Simulation summary

At the PBEsol+U level, CdMg2S2Se (space group Imm2) shows a calculated electronic band gap of 1.9 eV.

At the PBEsol+D3(BJ) level, CdHgSe₂ (space group P3m1) (remark: doubtful: it includes the strain energy of another functional's geometry) shows a formation energy from the elements of -0.3 eV/atom.

At the PET-OMAD-S (machine-learned potential) level, TiTa₂VC₂ (space group Pm) shows a Hill shear modulus of 111.8 GPa, a Hill-averaged Young's modulus of 283.7 GPa, a νH of 0.268, an aggregate compressional wave velocity VP of 5.763 km/s, a polycrystalline transverse sound velocity of 3.243 km/s and a θD from the mean sound velocity of 461.5 K.

According to PET-MAD-S 1.6 (machine-learned potential), HfZr2Ag (space group Cmmm) has a mean atomic volume of 22 Å3/atom.